Simulation summary

We ran phonons at Γ and the response to a field (r²SCAN+rVV10) on Mg2ZnSeS2 (Cmc21) and found that its static dielectric constant ε_s (AMSET input) is 7.1 and its effective polar phonon energy is 45 meV.
We ran r2SCAN on LiN (#71) and found that its phonon MFP at 50% of cumulative κ_L at 300 K from the Boltzmann transport equation with r2SCAN is 19.7 nm and its four-phonon scattering rate of heat-carrying phonons normalized to their total rate at 300 K (Boltzmann equation, r2SCAN functional) is 8.0 %.
When Mg2Li7 (#164) is calculated with r2SCAN, the density is 0.87 g cm⁻³, the energy above the convex hull of competing phases is 4 meV atom⁻¹, the cohesive energy (E_coh) is 1.63 eV atom⁻¹ and the density of states at the Fermi level is 0.49 per eV per atom.
We ran r2SCAN on alphaII-VO5P and found that its density is 3.37 g cm⁻³, its energy above the convex hull of competing phases is -73 meV atom⁻¹ and its cohesive energy (E_coh) is 5.61 eV atom⁻¹.
When wolframite-type MoMnO4 (#13) is calculated with Boltzmann equation in the hybrid HSE06 (remark: without scattering by spins), the κ_L anisotropy (max/min) at 300 K from the HSE06 phonon BTE is 3.06, the κ_L along the lowest-κ direction at 300 K (HSE06, BTE) is 1.56 W m-1 K-1 and the κ_l,avg (HSE06, T = 300 K) is 3.1 W m-1 K-1.
We ran r²SCAN+rVV10 on Er4SiTe3 (#65) and found that its density is 8.24 g cm⁻³, its energy above the convex hull of competing phases is 7 meV atom⁻¹ and its density of states at the Fermi level is 0.36 per eV per atom.
When RhNiB (#62) is calculated with r2SCAN, the incompressibility is 281 GPa.
We ran r2SCAN on a (110)-oriented surface of AlY3S6 (#58) and found that its γ_surf is 0.74 J/m².